BaTe3 in P-421m, no. 113; PET-OMat-S (machine-learned potential); mean atomic volume 36 Å³/atom
LaScFe4 in F-43m, no. 216, +3% strain along the [001] axis, no transverse cell relaxation; DFT-PBEsol; mean distance to the closest neighbouring atom 2.640 Å; shortest bond length from Fe to its first coordination sphere 2.487 Å; maximum first-shell Fe–neighbour separation r_max 2.559 Å
HfZrBr4Cl4 in P2, no. 3, +1.5% axial strain in the [100] direction; PBE+D3(BJ); mean atomic volume 30 Å³/atom
In4AlAs5 in Cm, -1.5% uniaxial strain along [010]; PET-OMAD-S (machine-learned potential); mean atomic volume 27 Å³/atom
Cr4GaSe8 in F-43m, no. 216; DFT-PBEsol; mean atomic volume 18 Å³/atom
In2GaAlSe6 in P-6m2, no. 187; DFT-PBEsol; ΔE_f -0.5 eV per atom
In2BSb3 in P-3m1, no. 164, biaxial ε_∥ = +2%, (11-20) plane; DFT (r2SCAN); theoretical band gap 0.0 eV
Cs2FeGaS4 in C2, no. 5, biaxial ε_∥ = -1.5%, (001) plane; WC; largest single-site spin moment (m_max) 3.512 μB